Computed values

| Crystal | Case | Functional | Remark | Result |
|---|---|---|---|---|
| Si(100)-(2×1) with two F atoms per dimer, one at each end | C atom (bonded to 3 H and Si; one of 3 alike) of intact adsorbed SiMe3(NMe2), surface coverage 0.85 nm⁻² | r2SCAN ΔSCF on r2SCAN+rVV10 geometries | its lab check passed, but had no case like this | C 1s binding energy (referenced to the vacuum level of the adsorbate-free surface, calibrated to one measured line) 290.37 eV |
| gaseous ZnI | name: zinc monoiodide | PBE0-D3(BJ)//ωB97X-D3(BJ) | not checked against measurements; probably a little low, as the bonds to iodine come out too short | vertical electron affinity EA_v 1.87 eV; VDE (anion) 2.53 eV |